Simulation summary

Crystal & Space group & Case & Functional & Remark & Result \\
\hline
W & Im-3m & Sb on W's site at the coherent twin boundary on (112) & r²SCAN & not checked against measurements & E_seg at the site nearest the fault plane, negative for binding -0.323 eV; segregation energy at the lowest-energy site near the fault (negative = bound) -0.485 eV \\
GaAs & F-43m & interstitial Li at the extrinsic stacking fault on (111), defect charge of +1 & r2SCAN (VASP) & not checked against measurements; uncertain by about 0.005 eV from the potential step across the fault & energy of segregation from the guest's lower-energy side of the polar fault to its preferred site within or next to the fault (negative when bound) -0.021 eV \\